Simulation summary

Sc4NbS8 (R-3m) by r2SCAN meta-GGA → bulk modulus B0 64 GPa
CoGa4Al (I4/mcm, #140) by r2SCAN meta-GGA → bulk modulus B0 101 GPa